Computed values

- amorphous SiO2 after drying, with 1.4 free OH/nm² and exposed, strained Si centers, O atom (bonded to Mo) of intact adsorbed MoOCl4, coverage 0.69 × 10¹⁴ cm⁻²: r²SCAN ΔSCF on r²SCAN+rVV10 geometries (remark: its lab check passed, but had no case like this; one small patch, and a learned potential made the glass; the surface is metastable, as it has a lower form; at best metastable, as a reacted form is lower) initial-state component of the O 1s binding energy shift with respect to the substrate line 2.41 eV
- reaction CF3C(O)2CHC(CF3)O* → hfac* + O* on Ru(0001), hfac: hexafluoroacetylacetonate: RPBE//rev-vdW-DF2 (remark: not checked against measurements) reaction energy relative to isolated adsorbed species, without coadsorbate interactions -0.98 eV